{"formula": "PuBiLi2O6", "sg": "R-3, rhombohedral", "xc": "r²SCAN+U", "quadrupole coupling size (Bi) [MHz]": 141, "highest NQR line (Bi) [MHz]": 23.5, "field gradient Vzz (O) [×10²¹ V/m²]": 6.49, "field gradient's asymmetry (O)": 0.17, "quadrupole coupling size (O) [MHz]": 4.02, "highest NQR line (O) [MHz]": 1.20}
{"formula": "ZnTaTi3", "sg": "C2/m, monoclinic", "xc": "r2SCAN", "quadrupole coupling size (Zn) [MHz]": 5.75, "highest NQR line (Zn) [MHz]": 1.58}